First-principles data

Q: What does ωB97M-V//PBE0-D3(BJ) give for the gas-phase reaction ZrCp2(OMe)2 → ZrCp2(OMe) + OMe (remark: not checked against measurements)?
A: The bond strength as the dissociation enthalpy at T = 298 K is 386.3 kJ mol⁻¹, the Gibbs free energy of reaction at 298 K and 1 bar is 335 kJ mol⁻¹, the Gibbs free energy of reaction at 500 K and 1 bar is 299 kJ mol⁻¹ and the Gibbs free energy of reaction at 700 K and 1 bar is 263 kJ mol⁻¹.

Task: estimate the CCSD(T)//PBE0-D3(BJ) result for the gas-phase reaction NbH5 → NbH4 + H (remark: not checked against measurements).
Answer: bond strength as the dissociation enthalpy at T = 298 K 237.5 kJ mol⁻¹

Q: What does ωB97M(2)//PBE0-D3(BJ) give for the gas-phase reaction SiCl4(C2H4) → SiCl4 + C2H4 (remark: not checked against measurements; a ligand is only loosely held)?
A: The bond strength as the dissociation enthalpy at T = 298 K is 3.3 kJ mol⁻¹.

Task: estimate the ωB97M(2)//PBE0-D3(BJ) result for the gas-phase reaction SnMe3Cl → SnMe2Cl + Me.
Answer: bond strength as the dissociation enthalpy at T = 298 K 296.6 kJ mol⁻¹

Task: estimate the CCSD(T)//PBE0-D3(BJ) result for the gas-phase reaction Al(GeH3)Cl2 → AlCl2 + GeH3 (remark: not checked against measurements).
Answer: bond strength as the dissociation enthalpy at T = 298 K 290.8 kJ mol⁻¹

Task: estimate the ωB97M(2)//PBE0-D3(BJ) result for the gas-phase reaction InH2(hmds) → InH2 + hmds (hmds: bis(trimethylsilyl)amido) (remark: not checked against measurements).
Answer: bond strength as the dissociation enthalpy at T = 298 K 354.1 kJ mol⁻¹

Task: estimate the r2SCAN-D4//PBE0-D3(BJ) result for the gas-phase reaction BMe2Cl → BMeCl + Me (remark: not checked against measurements).
Answer: bond strength as the dissociation enthalpy at T = 298 K 405.8 kJ mol⁻¹

Q: What does PBE0-D3(BJ) give for the gas-phase reaction SiH3 → SiH2 + H?
A: The bond strength as the dissociation enthalpy at T = 298 K is 300.6 kJ mol⁻¹ and the entropy of reaction at 298 K and 1 bar is 105 J/(mol K).

Q: What does ωB97M-V//PBE0-D3(BJ) give for the gas-phase reaction Pd(dmamp)2 → Pd(dmamp) + dmamp (dmamp: 1-dimethylamino-2-methyl-2-propoxo) (remark: not checked against measurements)?
A: The bond strength as the dissociation enthalpy at T = 298 K is 399.2 kJ mol⁻¹, the Gibbs free energy of reaction at 298 K and 1 bar is 322 kJ mol⁻¹, the Gibbs free energy of reaction at 500 K and 1 bar is 269 kJ mol⁻¹ and the Gibbs free energy of reaction at 700 K and 1 bar is 217 kJ mol⁻¹.

Task: estimate the ωB97M(2)//PBE0-D3(BJ) result for the gas-phase reaction TeHBr → TeH + Br (remark: spin-orbit coupling is treated only roughly).
Answer: bond strength as the dissociation enthalpy at T = 298 K 200.9 kJ mol⁻¹

Task: estimate the CCSD(T)//PBE0-D3(BJ) result for the gas-phase reaction Y(nPr)3 → Y(nPr)2 + nPr (remark: not checked against measurements).
Answer: bond strength as the dissociation enthalpy at T = 298 K 284.4 kJ mol⁻¹

Q: What does ωB97M(2)//PBE0-D3(BJ) give for the gas-phase reaction Sn(NMe2)(OH)3 → Sn(NMe2)(OH)2 + OH (remark: not checked against measurements)?
A: The bond strength as the dissociation enthalpy at T = 298 K is 366.2 kJ mol⁻¹.

Q: What does r2SCAN-D4//PBE0-D3(BJ) give for the gas-phase reaction ZnEt2(py) → ZnEt2 + pyridine (py: pyridine) (remark: not checked against measurements)?
A: The bond strength as the dissociation enthalpy at T = 298 K is 42.0 kJ mol⁻¹.

Q: What does ωB97M-V//PBE0-D3(BJ) give for the gas-phase reaction Ir(acac)(chd) → Ir(chd) + acac (acac: acetylacetonato, chd: 1,3-cyclohexadiene) (remark: not checked against measurements)?
A: The bond strength as the dissociation enthalpy at T = 298 K is 500.3 kJ mol⁻¹, the Gibbs free energy of reaction at 298 K and 1 bar is 434 kJ mol⁻¹, the Gibbs free energy of reaction at 500 K and 1 bar is 387 kJ mol⁻¹ and the Gibbs free energy of reaction at 700 K and 1 bar is 340 kJ mol⁻¹.

Task: estimate the CCSD(T)//PBE0-D3(BJ) result for the gas-phase reaction AlCl2(NC4H8) → AlCl2 + NC4H8 (NC4H8: pyrrolidino) (remark: not checked against measurements).
Answer: bond strength as the dissociation enthalpy at T = 298 K 390.1 kJ mol⁻¹

Task: estimate the PBE0-D3(BJ) result for the gas-phase reaction IrI2 → IrI + I (remark: not checked against measurements; spin-orbit coupling is treated only roughly).
Answer: bond strength as the dissociation enthalpy at T = 298 K 286.8 kJ mol⁻¹ and entropy of reaction at 298 K and 1 bar 131 J/(mol K)

Task: estimate the CCSD(T)//PBE0-D3(BJ) result for the gas-phase reaction BiMe2(hmds) → BiMe2 + hmds (hmds: bis(trimethylsilyl)amido) (remark: not checked against measurements).
Answer: bond strength as the dissociation enthalpy at T = 298 K 261.8 kJ mol⁻¹

Task: estimate the PBE0-D3(BJ) result for the gas-phase reaction HfF2(OH)2 → HfF2(OH) + OH (remark: not checked against measurements).
Answer: bond strength as the dissociation enthalpy at T = 298 K 532.8 kJ mol⁻¹ and entropy of reaction at 298 K and 1 bar 144 J/(mol K)

Q: What does ωB97M-V//PBE0-D3(BJ) give for the gas-phase reaction Ga(EtCp) → Ga + EtCp (remark: not checked against measurements)?
A: The bond strength as the dissociation enthalpy at T = 298 K is 338.6 kJ mol⁻¹, the Gibbs free energy of reaction at 298 K and 1 bar is 298 kJ mol⁻¹, the Gibbs free energy of reaction at 500 K and 1 bar is 269 kJ mol⁻¹ and the Gibbs free energy of reaction at 700 K and 1 bar is 240 kJ mol⁻¹.

Q: What does PBE0-D3(BJ) give for the gas-phase reaction La(dmamp)3 → La(dmamp)2 + dmamp (dmamp: 1-dimethylamino-2-methyl-2-propoxo) (remark: not checked against measurements; the functionals disagree widely)?
A: The bond strength as the dissociation enthalpy at T = 298 K is 482.5 kJ mol⁻¹ and the entropy of reaction at 298 K and 1 bar is 218 J/(mol K).

Q: What does ωB97M(2)//PBE0-D3(BJ) give for the gas-phase reaction LaCp3(C2H4) → LaCp3 + C2H4 (remark: not checked against measurements)?
A: The bond strength as the dissociation enthalpy at T = 298 K is 36.4 kJ mol⁻¹.

Q: What does r2SCAN-D4//PBE0-D3(BJ) give for the gas-phase reaction SnMe3(OiPr) → SnMe2(OiPr) + Me?
A: The bond strength as the dissociation enthalpy at T = 298 K is 256.9 kJ mol⁻¹.

Q: What does ωB97M(2)//PBE0-D3(BJ) give for the gas-phase reaction Si(OMe)3(OSiMe3) → Si(OMe)3 + OSiMe3 (remark: not checked against measurements)?
A: The bond strength as the dissociation enthalpy at T = 298 K is 602.8 kJ mol⁻¹.

Q: What does CCSD(T)//PBE0-D3(BJ) give for the gas-phase reaction GeMe3(OH) → GeMe3 + OH (remark: not checked against measurements)?
A: The bond strength as the dissociation enthalpy at T = 298 K is 448.9 kJ mol⁻¹.